Task: estimate the WC result for tetragonal Co3Ir3Ni2Si4 (space group I-42m, tetragonal) (remark: doubtful: it includes the strain energy of another functional's geometry).
Answer: mixing enthalpy with respect to P-4m2 Ir3NiSi2 and P-4m2 Co3NiSi2 24.84 meV per atom

Q: What does WC give for rhombohedral Sr2AuO2Br (space group R-3m, rhombohedral) (remark: doubtful)?
A: The directional harmonic mean hole mass ⟨1/mh*⟩⁻¹ is 5.804 m_e.

Q: What does DFT-HSE06 give for rhombohedral InGa4PAs4 (space group R3m, rhombohedral)?
A: The calculated VBM–CBM gap is 0.84 eV.

Task: estimate the DFT-PBEsol result for cubic BaLa3Pd (space group Pm-3m, cubic).
Answer: lowest zone-centre optic mode frequency (negative when imaginary) -42.94 cm-1

Q: What does DFT-PBEsol give for ZrNb5 (space group Cmmm) (remark: without LO-TO splitting)?
A: The maximum zone-center phonon frequency (no LO-TO splitting) is 183 cm-1.

Q: What does DFT-r2SCAN give for orthorhombic RhPt5 (space group Cmmm, orthorhombic) (-1.5% biaxial strain in the (010) plane)?
A: The lowest zone-centre optic mode frequency (negative when imaginary) is 97.19 cm-1.

Q: What does DFT-PBEsol give for In3Ga2P5 (space group Imm2) (remark: doubtful)?
A: The direction-averaged optical dielectric constant is 11.23, the lattice thermal conductivity at 300 K, averaged over x, y and z is 34.48 W/m·K, the direction-averaged lattice contribution to the thermal conductivity at 300 K with every element isotopically pure is 35.19 W/m·K and the static refractive index n(0) averaged over directions is 3.351.

Task: estimate the DFT-HSE06 result for monoclinic KGaSe2 (space group C2/c, monoclinic).
Answer: calculated VBM–CBM gap 3.43 eV

Task: estimate the r2SCAN+SOC result for monoclinic Rh3AgGa2 (space group P2/m, monoclinic).
Answer: V/N 14.2 Å3/atom

Task: estimate the DFT-PBEsol result for tetragonal Zr2Si2TeSe (space group P4mm, tetragonal) (-1% biaxial strain in the (110) plane) (remark: without LO-TO splitting).
Answer: maximum zone-center phonon frequency (no LO-TO splitting) 342 cm-1

Task: estimate the HSEsol result for hexagonal ZrPtIn (space group P-62m, hexagonal).
Answer: calculated VBM–CBM gap 0.00 eV

Q: What does PET-OMAD-S (machine-learned potential) give for trigonal Al6P2AsSb3 (space group P3m1, trigonal) (-3% biaxial strain in the (11-20) plane)?
A: The V/N is 24.1 Å3/atom.

Q: What does DFT-PBEsol give for tetragonal La2InCd (space group P4/mmm, tetragonal)?
A: The DOS near EF (about ±0.2 eV) is 1.132 states/eV per atom and the average Fermi velocity is 2.650 10⁵ m/s.

Task: estimate the PET-OMat-S (machine-learned potential) result for trigonal WMoSi2C4 (space group P3m1, trigonal).
Answer: bulk modulus B 214 GPa

Q: What does r2SCAN+D3(BJ) give for triclinic Mo2O2Br7Cl (space group P1, triclinic)?
A: The V/N is 25.9 Å3/atom.

Task: estimate the DFT-HSE06 result for VGe (space group P213) (remark: without LO-TO splitting).
Answer: maximum zone-center phonon frequency (no LO-TO splitting) 344 cm-1